According to DFT-HSE06, the (001) surface of orthorhombic Ba2SiO4 [Pnma] (ending in Ba over 2 O, from the bulk band edges) has an electron affinity of -1.39 eV.
At the r²SCAN+rVV10 level, a (100) slab of C₂₄H₃₂CuN₄O₆ [No. 2] (terminated by H (out of CH₃) over H (out of CH₂), CH (out of CH₂), H, CO, CH₂ (out of CH₃) and H, from the bulk band edges) shows an electron affinity of 3.30 eV.
At the DFT-HSE06 level, a (011) slab of YPSe₃S [No. 2] (terminated by Se (out of YSe) over Se, P, Y (out of YSe) and S, from the bulk band edges) shows an electron affinity of 4.34 eV.
According to DFT-HSE06, a (121) slab of LiCuVO₄ [No. 74] (terminated by O over a half-occupied layer of Li and 3 O, from the bulk band edges) has an electron affinity of 4.50 eV.
At the DFT-HSE06 level, a (101̄) slab of CaYCuTe₃ [No. 11] (terminated by Ca over Te, from the bulk band edges) shows an electron affinity of 3.12 eV.
According to DFT-r2SCAN, a (110) slab of spinel ZnAl₂Se₄ (terminated by a half-occupied layer of Se over a half-occupied layer of Al, a half-occupied layer of Se and ZnAlSe₂, from the bulk band edges) has an electron affinity of 4.45 eV.
At the DFT-r2SCAN level, a (211) slab of oxide argyrodite Li₆O(PO₄)Br (terminated by Br (out of O₂PBr) over Li, O and 2 Li, from the bulk band edges) shows an electron affinity of 0.96 eV.
According to DFT-r2SCAN, a (100) slab of barytocalcite BaCa(CO₃)₂ (terminated by O over 2 O, from the bulk band edges) has an electron affinity of 0.74 eV.
According to r²SCAN+rVV10, a (110) slab of ordered Mg₀.₁₂₅Cd₀.₈₇₅Te [No. 216] (terminated by MgCd₃Te₄ over Cd₄Te₄, from the bulk band edges) has an electron affinity of 4.22 eV.
At the DFT-r2SCAN level, a (101) slab of MgCdSi₂P₄ [No. 82] (terminated by a half-occupied layer of P over Cd, from the bulk band edges) shows an electron affinity of 3.58 eV.
At the DFT-HSE06 level, a (101̄0) slab of SrRh₂O₆ [No. 162] (terminated by a half-occupied layer of SrO₂ over Rh, from the bulk band edges) shows an electron affinity of 4.68 eV.
According to DFT-HSE06, a (001) slab of ordered BaTe₀.₅Se₂.₅ [No. 8] (terminated by BaSe₂ over Te, from the bulk band edges) has an electron affinity of 3.65 eV.
At the DFT-HSE06 level, a (100) slab of green phase BaY₂CuO₅ (terminated by YO₂ over BaO, from the bulk band edges) shows an electron affinity of 1.29 eV.
At the DFT-HSE06 level, a (100) slab of CoSi₃P₃ [No. 4] (terminated by P over 2 Si, from the bulk band edges) shows an electron affinity of 3.94 eV.
According to r²SCAN+rVV10, a (001) slab of beta-GeS₂ [No. 14] (terminated by 3 S over 2 S, from the bulk band edges) has an electron affinity of 3.99 eV.
At the DFT-HSE06 level, a (110) slab of TiO₂-II [No. 60] (terminated by O over Ti, from the bulk band edges) shows an electron affinity of 3.84 eV. Experiment gives TiO2 (phase not stated) an electron affinity of 4.8 eV (single crystal, (110) face, derived from measured work function minus bulk Fermi level depth, UPS and conductivity).
According to r²SCAN+rVV10, a (112) slab of ordered Sr₀.₈Ca₀.₂Te [No. 139] (terminated by SrTe over SrTe and CaTe, from the bulk band edges) has an electron affinity of 2.65 eV.
At the DFT-r2SCAN level, a (101̄4) slab of LiBiF₆ [No. 148] (terminated by a half-occupied layer of F over a half-occupied layer of F and LiBiF₂, from the bulk band edges) shows an electron affinity of 7.40 eV.
At the DFT-r2SCAN level, a (001) slab of BaPd₂S₄ [No. 11] (terminated by a half-occupied layer of Ba₂S₂ over S, from the bulk band edges) shows an electron affinity of 2.32 eV.
At the r²SCAN+rVV10 level, the (010) surface of UO2(OH)2 [Cmce] (ending in OH over O, from the bulk band edges) shows an electron affinity of 4.77 eV.
According to DFT-HSE06, a (100) slab of TiGe₂O₆ [No. 15] (terminated by 2 O over Ge, from the bulk band edges) has an electron affinity of 4.10 eV.
According to r²SCAN+rVV10, a (001) slab of K₂Na₃SiP₃ [No. 62] (terminated by Na over P, from the bulk band edges) has an electron affinity of 2.25 eV.
At the DFT-HSE06 level, the (110) surface of ZnGa2O4 [Imma] (ending in half a plane of Ga over ZnGaO4, from the bulk band edges) shows an electron affinity of 3.90 eV.
At the r²SCAN+rVV10 level, a (1̄12) slab of ordered GeSe₀.₂₅S₀.₇₅ [No. 2] (terminated by 2 S over Se, from the bulk band edges) shows an electron affinity of 4.16 eV.
At the DFT-HSE06 level, a (111̄) slab of ordered Sc₀.₂₅Ga₀.₇₅N [No. 8] (terminated by Ga₂N₂ over ScGaN₂, from the bulk band edges) shows an electron affinity of 3.45 eV.
According to DFT-HSE06, a (110) slab of columbite-type MgV₂O₆ (terminated by O over O and V, from the bulk band edges) has an electron affinity of 5.81 eV.
At the DFT-HSE06 level, a (111̄) slab of BaCrF₆ [No. 12] (terminated by 2 F over BaCrF₂, from the bulk band edges) shows an electron affinity of 6.51 eV.
At the DFT-r2SCAN level, a (001) slab of PtP₂O₇ [No. 14] (terminated by a half-occupied layer of O over O, P, PO₂, a half-occupied layer of O and O, from the bulk band edges) shows an electron affinity of 7.97 eV.
At the DFT-HSE06 level, a (311) slab of thiospinel CoRh₂S₄ [No. 227] (terminated by Rh over 3 S, from the bulk band edges) shows an electron affinity of 4.50 eV.
According to DFT-HSE06, the (001) surface of BaCrP2O7 [P-1] (ending in BaO over PO2, from the bulk band edges) has an electron affinity of 0.37 eV.
At the DFT-HSE06 level, the (103) surface of anti-Ruddlesden–Popper Ca4As2O [I4/mmm] (ending in half a plane of Ca over As, from the bulk band edges) shows an electron affinity of 0.46 eV.
According to DFT-r2SCAN, a (100) slab of SrBi₂Nb₂O₉ [No. 36] (terminated by a half-occupied layer of O over Bi, from the bulk band edges) has an electron affinity of 5.04 eV.